DFT results

Compound	Space group	Case	Functional	Remark	Result
4H-SiC	No. 186	La_C, 4H polytype, hexagonal (h) C site, charge +3, La relaxed off the site, no free-carrier scattering, 1e20 defects/cm³	r2SCAN + T-matrix and Boltzmann transport	this method missed its lab check on dopants that give free carriers; the defect's scattering is probably a little low	lattice thermal conductivity at 300 K (perpendicular to c) 104 W/(m K); lattice thermal conductivity at 300 K (along c) 93.4 W/(m K)
ZnInGaO4	No. 160	Fe_In, ordered model, neutral, 5 unpaired electrons, 1e20 defects/cm³	HSE06 (partly with r2SCAN force constants) + T-matrix and Boltzmann transport	the same calculation in r2SCAN missed its lab check; leaves out scattering by the defect's spin or reorientation; the real, disordered material conducts heat much less well	lattice thermal conductivity at 300 K (along c) 17.1 W/(m K)